Simulation summary

r2SCAN+D3(BJ) predicts that WMoS<sub>2</sub>Se<sub>2</sub> in No. 187 (remark: without LO-TO splitting) has an ω<sub>max</sub>(Γ) of 430 cm^-1.
MACE-MPA-0 (machine-learned potential) gives Al<sub>3</sub>BNP<sub>3</sub> in No. 8 (at 2 GPa) (remark: without LO-TO splitting) an ω<sub>max</sub>(Γ) of 639 cm^-1.
r2SCAN gives SrLu<sub>2</sub>S<sub>2</sub>H<sub>4</sub> in No. 139 (+1% uniaxial strain along [100]) (remark: without LO-TO splitting) an ω<sub>max</sub>(Γ) of 1131 cm^-1.
vdW-DF predicts that SrPdZn in No. 187 (remark: without LO-TO splitting) has an ω<sub>max</sub>(Γ) of 155 cm^-1.
MACE-MPA-0 (machine-learned potential) gives YZrC2 in P4/mmm (remark: without LO-TO splitting) an ω<sub>max</sub>(Γ) of 543 cm^-1.
MACE-MPA-0 (machine-learned potential) predicts that InB<sub>4</sub>NAs<sub>4</sub> in No. 160 (+1.2% biaxial strain in the (10-10) plane) (remark: without LO-TO splitting) has an ω<sub>max</sub>(Γ) of 626 cm^-1.
PBEsol gives TaMo3 in Immm (+1.5% shear strain between [010] and [001]) (remark: without LO-TO splitting) an ω<sub>max</sub>(Γ) of 262 cm^-1.
PBEsol predicts that TiRhAg<sub>2</sub> in No. 139 (remark: without LO-TO splitting) has an ω<sub>max</sub>(Γ) of 232 cm^-1.
PET-OMat-S (machine-learned potential) gives AgLiTe in No. 62 (remark: without LO-TO splitting) an ω<sub>max</sub>(Γ) of 311 cm^-1.
HSE06 gives Ta<sub>5</sub>W in No. 164 (remark: without LO-TO splitting) an ω<sub>max</sub>(Γ) of 177 cm^-1.
PBEsol gives Ti<sub>4</sub>MoWC<sub>4</sub> in No. 6 (+1.5% biaxial strain in the (001) plane) (remark: without LO-TO splitting) an ω<sub>max</sub>(Γ) of 689 cm^-1.
PBEsol predicts that HfTiMnNi in P4mm (on the lattice of HfTiMnRh) (remark: without LO-TO splitting) has an ω<sub>max</sub>(Γ) of 293 cm^-1.
MACE-MPA-0 (machine-learned potential) predicts that AgCuGa<sub>2</sub>O<sub>4</sub> in No. 187 (remark: without LO-TO splitting) has an ω<sub>max</sub>(Γ) of 660 cm^-1.
Stillinger-Weber (force field) gives Cd<sub>6</sub>ZnS<sub>2</sub>Se<sub>5</sub> in No. 160 (remark: without LO-TO splitting) an ω<sub>max</sub>(Γ) of 363 cm^-1.
HISS predicts that NiAs-type NbS in P63/mmc (-2% uniaxial strain along [1-100]) (remark: without LO-TO splitting) has an ω<sub>max</sub>(Γ) of 403 cm^-1.
r2SCAN predicts that CaIrRhO<sub>6</sub> in No. 149 (remark: without LO-TO splitting) has an ω<sub>max</sub>(Γ) of 666 cm^-1.
PBEsol gives dipotassium ditelluride (KTe) in No. 55 (remark: without LO-TO splitting) an ω<sub>max</sub>(Γ) of 148 cm^-1.
PET-OMAD-S (machine-learned potential) predicts that CsKLi<sub>2</sub>Te<sub>2</sub> in No. 164 (remark: without LO-TO splitting) has an ω<sub>max</sub>(Γ) of 267 cm^-1.
r2SCAN gives NbW<sub>4</sub>Mo in No. 12 (+1.5% uniaxial strain along [010]) (remark: without LO-TO splitting) an ω<sub>max</sub>(Γ) of 272 cm^-1.
r2SCAN gives Pb<sub>2</sub>Cd<sub>2</sub>S<sub>3</sub>Te in No. 6 (+1.5% uniaxial strain along [010]) (remark: without LO-TO splitting) an ω<sub>max</sub>(Γ) of 286 cm^-1.
r2SCAN predicts that La<sub>4</sub>Ru<sub>4</sub>Si<sub>3</sub>Ge in No. 107 (at 1 GPa) (remark: without LO-TO splitting) has an ω<sub>max</sub>(Γ) of 356 cm^-1.
HSE06 predicts that tungsten digermanide (WGe<sub>2</sub>) in No. 139 (+2% biaxial strain in the (001) plane, other dimensions held) (remark: without LO-TO splitting) has an ω<sub>max</sub>(Γ) of 276 cm^-1.
r2SCAN gives GaAl2P3 in I-4m2 (remark: without LO-TO splitting) an ω<sub>max</sub>(Γ) of 460 cm^-1.
vdW-DF-cx predicts that Cs<sub>2</sub>NaGaF<sub>6</sub> in No. 225 (remark: without LO-TO splitting) has an ω<sub>max</sub>(Γ) of 483 cm^-1.
MACE-MPA-0 (machine-learned potential) predicts that ZrTi<sub>3</sub>Si<sub>4</sub> in No. 8 (+2% uniaxial strain along [100]) (remark: without LO-TO splitting) has an ω<sub>max</sub>(Γ) of 417 cm^-1.
HSE06 gives HfCoP in No. 187 (remark: without LO-TO splitting) an ω<sub>max</sub>(Γ) of 423 cm^-1.
r2SCAN predicts that Eu<sub>2</sub>Au<sub>4</sub>ZnGaIn<sub>2</sub> in No. 21 (remark: without LO-TO splitting) has an ω<sub>max</sub>(Γ) of 175 cm^-1.
PBEsol gives Zn<sub>2</sub>Hg<sub>4</sub>Se<sub>5</sub>Te in No. 156 (remark: without LO-TO splitting) an ω<sub>max</sub>(Γ) of 214 cm^-1.
r2SCAN predicts that alpha-elemental bismuth (+3% uniaxial strain along [1-100], other dimensions held) (remark: without LO-TO splitting) has an ω<sub>max</sub>(Γ) of 111 cm^-1. As measured, unstrained Bi (rhombohedral, R-3m) has a highest zone-centre phonon of 90 cm⁻¹ (single crystal, 300 K, Raman scattering).
r2SCAN predicts that barium silicofluoride (BaSiF<sub>6</sub>) in No. 225 (remark: without LO-TO splitting) has an ω<sub>max</sub>(Γ) of 707 cm^-1.
r2SCAN+D3(BJ) gives cuprous selenide (Cu<sub>2</sub>Se) in No. 12 (on the lattice of Cu2Te) (remark: without LO-TO splitting) an ω<sub>max</sub>(Γ) of 208 cm^-1.
r2SCAN predicts that AgAl<sub>3</sub>As<sub>2</sub>Te<sub>2</sub> in No. 115 (-1.6% biaxial strain in the (100) plane) (remark: without LO-TO splitting) has an ω<sub>max</sub>(Γ) of 382 cm^-1.